Computed values

We ran r2SCAN+rVV10 on Cs2SeF6 (space group P-3m1) and found that its cell volume per atom is 18.3 A^3/atom.
We ran PBEsol on ThCr2Si2-type Ir₂LaSi₂ and found that its theoretical density is 11.16 g/cc and its N(EF) is 0.42 per eV per atom.
We ran r2SCAN on sodium tungstate (space group Fddd) and found that its total magnetic moment per atom is 0.00 μ_B/atom.
When lithium calcium silicate (space group Cm) is calculated with PBEsol, for one domain at 0 K, the magnitude of the longitudinal piezoelectric coefficient d33 along c is 3.2 pC/N.
When Al₅W (space group P6₃22) is calculated with r2SCAN, the transport spin polarization (negative if minority spins dominate) is 0.0 %, the minimum plasma frequency over all directions is 3.87 eV, the largest principal plasma frequency is 4.17 eV, the resistivity–mean free path product is 24.6 10⁻¹⁶ Ω m², the best-axis ρλ product is 23.1 10⁻¹⁶ Ω m² and the resistivity–mean free path product along the least favorable axis is 28.2 10⁻¹⁶ Ω m².
We ran r2SCAN on NbTiInN₄ (space group Cmc2₁) and found that its E_f is -0.83 eV atom⁻¹.
When Ba3Ag2Te4 (space group Cm) is calculated with a fit to the RPA's screening (on r2SCAN's bands), the screening parameter μ is 1.16 Å⁻¹.
When CoSeI (space group Pmmn) is calculated with r2SCAN+rVV10, for the best-conducting or the mean polarisation, the energy ħω_pl of the lowest plasma resonance (highest-conductivity or mean polarisation) is 19.78 eV.